Formula; Symmetry; Case; Theory; Result
TaRuP; Pnma; -; r2SCAN meta-GGA; "lattice constant a 6.298 Å; b-axis lattice constant 3.712 Å; c-axis lattice parameter 7.163 Å"
Co5Pt2Pd; Pmm2; Ga substituting for Pt (next to 6 Co, 4 Pd and 2 Pt), 1 in 8; DFT (PBEsol); "lattice constant a 3.677 Å; b-axis lattice constant 3.672 Å; c-axis lattice parameter 7.226 Å; average nearest-neighbor distance at the 12-coordinate dopant site 2.643 Å; relative change in volume per atom -0.528 %"
pyrite-type PdN2; Pa-3; Na substituting for Pd, 1 in 8; r2SCAN meta-GGA; "lattice constant a 5.120 Å; average nearest-neighbor distance at the 6-coordinate dopant site 2.385 Å"
MgHgS2; Pna21; -; HSE06 hybrid DFT; "lattice constant a 7.110 Å; b-axis lattice constant 8.171 Å; c-axis lattice parameter 6.676 Å; D_calc 4.949 g/cm³; average nearest-neighbor distance 2.477 Å; minimum distance between any two atoms 2.449 Å"